Calculated properties

Compound	System	Theory	Remark	Result
the aqueous cleavage of the B-O bond of BF2-OSi(OH)3 (a cluster model of borosilicate glass) by H3PO4	3 further explicit waters, etchant at 1 mol/L, associative path	r2SCAN-D4/SMD//B3LYP-D4	this method missed its lab check; in ωB97M-V/SMD it lies below a neighboring minimum, so is no barrier from that side	ΔG(TS2, 2 H transfers) vs. separated reactants at 25 °C -26.3 kJ mol⁻¹
InGaZnO4 (amorphous, low density, 5.24 g/cm³)	O atom (neighbours Ga at 1.82 Å (which has 5 O), Ga at 1.92 Å (4 O), Zn at 1.97 Å (4 O); 2.48 Å from the defect) at interstitial H (charge -1; as H on metal; nearest metals Ga at 1.6 Å, In at 2.0 Å, Ga at 2.9 Å, Ga at 3.1 Å and Ga at 3.1 Å)	LAK ΔSCF on r2SCAN geometries	not checked against measurements; a learned potential made the glass; usually not the lowest form at this charge; without the cell's charged background, about 0.2 eV higher per unit of positive charge	EB(O 1s) − ⟨EB(O 1s, defect-free film)⟩ -0.12 eV
rhombohedral perovskite LaAlO3	lanthanum monovacancy, most stable geometry for each charge state	HSEsol	rough, as the host's stress is far from linear; the supercell may bias an open shell's anisotropy; not checked against measurements	lowest of the three principal elastic dipole components, charge -2, Fermi level pinned to the VBM (positive = lattice dilation) -7.7 eV; elastic dipole tensor, middle principal component, q = -2, EF at VBM, positive if the defect expands the lattice 2.9 eV; largest eigenvalue of the defect force-dipole tensor at charge -2, with the Fermi level at the valence band edge (positive when the defect expands the lattice) 5.2 eV
amorphous HfO2 surface with a starting OH density of 6.7 nm⁻², of which 6.7 nm⁻² has been replaced by bromine	reaction OH(surface) + 1/2 Br2(g) → Br(surface) + 1/2 O2(g) + 1/2 H2(g), surface unit cell of 1.20 nm²	r2SCAN+rVV10	not checked against measurements; a rebuilt layer, which a real surface needn't reach; one patch of a glass that a learned potential made	cumulative average reaction energy up to this coverage, starting from zero 1.86 eV
non-crystalline In-Zn oxide of metal composition In:Zn = 1:3	O atom (neighbours Zn at 1.93 Å (which has 4 O), Zn at 2.08 Å (4 O), In at 2.13 Å (4 O), In at 2.48 Å (6 O); 1.81 Å from the defect) at an O vacancy (charge +2; the missing O was bonded to 4 In; nearest metals In at 2.2 Å, In at 2.5 Å, In at 2.6 Å, In at 2.6 Å and Zn at 2.9 Å)	r2SCAN	such values missed their lab check; a learned potential made the glass	nuclear quadrupole coupling constant C_Q of ¹⁷O -2.15 MHz; electric field gradient asymmetry parameter 0.38
cyclo[C(CH2CH3)(SiH)CHCHCHCH] adsorbed on Ru/Si-terminated CsCl-type RuSi(110)	-	r2SCAN+rVV10//rev-vdW-DF2	the same calculation in rev-vdW-DF2 missed its lab check	formation energy referenced to gas-phase CH4, SiH4 and H2 6.17 eV
gaseous IrMeF⁺	singlet, rearranged, cation of: fluoro(methyl)iridium	ωB97X-D3(BJ)	-	vibrational zero-point energy 0.908 eV; harmonic frequency of the softest vibrational mode 182 cm-1; maximum harmonic vibrational wavenumber 3231 cm-1
surface step CHC* + O* → C2* + OH* on the (110) face of tungsten	-	RPBE//rev-vdW-DF2	not checked against measurements	reaction energy with each species adsorbed separately 1.17 eV